Compound	Symmetry	System	Method	Remark	Result
monoclinic GaIn₂Mg₅	C2/m	-	DFT (r2SCAN)	-	lattice parameter a 6.325 Å; lattice constant b 6.325 Å; unit cell dimension c 9.136 Å
tetragonal GaYSr	P4/nmm	neutral Sr vacancy, 24 atoms/cell	DFT (r2SCAN)	-	mean density of states in a window of roughly ±0.4 eV centred on E_F 0.803 states/eV per atom
SbSeCl	P63mc	As substituting for Se, 1 in 18	rVV10	doubtful: the moment doesn't fit the electron count, so bands are partly filled on this k-mesh	total magnetic moment per cell 0.742 Bohr magnetons; maximum spin magnetic moment on a single atom 0.130 Bohr magnetons
monoclinic Al₂GaIn₂As₅	C2	-	DFT (r2SCAN)	-	shortest interatomic contact 2.455 Å
orthorhombic BiAg₅Pd₆(010) surface	Cmmm	film 6.2 angstroms in thickness	optB88-vdW	doubtful: it includes the strain energy of another functional's geometry	specific surface energy 1.3 J/m^2
Rb2TiBr6	Fm-3m	-	hybrid DFT (HSE06)	-	computed bandgap 2.7 eV
tetragonal Ni₂RhFe	P4/mmm	neutral Rh vacancy, 32 atoms/cell	DFT (r2SCAN)	-	mean outward relaxation of the nearest neighbours around the defect -0.043 Å; maximum atomic displacement in the host lattice 0.075 Å
monoclinic WNb₆	C2/m	-	DFT (r2SCAN)	-	ρ 9.974 g/cc; mean nearest-neighbour (NN) spacing 2.807 Å; lattice parameter a 10.38 Å; lattice constant b 3.272 Å; unit cell dimension c 7.345 Å; lattice angle β of the conventional cell 98.22 deg